Computed values

When Hf (P63/mmc, no. 194) (in shear on (0001) along [2-1-10], other stresses relaxed) is calculated with r2SCAN meta-GGA (remark: not checked against measurements), the engineering shear strain at the peak stress is 17.5 %.